DFT results

At the r²SCAN+rVV10 level, Au substituting for Rh in RhPt3 (I4/mmm) (1 in 8) shows a mean density of states in a window of roughly ±0.4 eV centred on E<sub>F</sub> of 1.510 states/eV per atom.
At the r²SCAN+D3(BJ)-ATM level, the point defect O<sub>Se</sub> (site 4 of 5) in Pt<sub>5</sub>SSe<sub>5</sub>Te<sub>4</sub> (No. 156) (site fraction 1/15) shows a mean density of states in a window of roughly ±0.4 eV centred on E<sub>F</sub> of 0.279 states/eV per atom.
At the HSE level, the point defect Cu<sub>Ga</sub> in ordered LaIn<sub>0.5</sub>Ga<sub>0.5</sub> (No. 123) (site fraction 1/8) shows a mean density of states in a window of roughly ±0.4 eV centred on E<sub>F</sub> of 0.486 states/eV per atom.
At the LDA level, Yb<sub>2</sub>PdPt<sub>5</sub> (No. 139) shows a mean density of states in a window of roughly ±0.4 eV centred on E<sub>F</sub> of 0.763 states/eV per atom and an alloy formation enthalpy from the Pm-3m parent compounds YbPt<sub>3</sub> and YbPd<sub>3</sub> of -1.835 meV/atom.
According to r²SCAN-L, the point defect In<sub>Mo</sub> (site 1 of 2) in TaMo<sub>3</sub>Se<sub>6</sub>Te<sub>2</sub> (No. 187) (site fraction 1/12) (remark: doubtful: the cells may differ in a second way, such as a distortion that only some of them made, so their differences needn't come from the stated change) has a mean density of states in a window of roughly ±0.4 eV centred on E<sub>F</sub> of 0.422 states/eV per atom.
According to r²SCAN, Cd substituting for Ag (next to 8 Ag and 4 Au) in Au2Ag3 (I4/mmm) (1 in 15) has a mean density of states in a window of roughly ±0.4 eV centred on E<sub>F</sub> of 0.244 states/eV per atom.
At the r²SCAN level, the point defect Hf<sub>Ti</sub> in TiZn (No. 123) (site fraction 1/16) shows a mean density of states in a window of roughly ±0.4 eV centred on E<sub>F</sub> of 0.920 states/eV per atom.
At the r²SCAN level, the point defect Ni<sub>i</sub><sup>0</sup> in Ir<sub>3</sub>PtNi<sub>4</sub>Si<sub>8</sub> (No. 6) (32-site supercell) shows a mean density of states in a window of roughly ±0.4 eV centred on E<sub>F</sub> of 0.232 states/eV per atom.
According to HISS, Mg<sub>4</sub>Pt<sub>2</sub>Ag<sub>5</sub>Pd (No. 8) has a mean density of states in a window of roughly ±0.4 eV centred on E<sub>F</sub> of 0.260 states/eV per atom.
According to LDA, Pd7Sn8 (P2/m) has a mean density of states in a window of roughly ±0.4 eV centred on E<sub>F</sub> of 0.390 states/eV per atom.
According to HSE, a neutral Al-on-Ir antisite in Ir2Cu3Al5 (C2/m) (30-atom cell) has a mean density of states in a window of roughly ±0.4 eV centred on E<sub>F</sub> of 0.220 states/eV per atom.
According to optB88-vdW, the point defect Si<sub>Al</sub> in MAX-phase Ti<sub>2</sub>AlN (12.5% Si substitution) has a mean density of states in a window of roughly ±0.4 eV centred on E<sub>F</sub> of 0.442 states/eV per atom.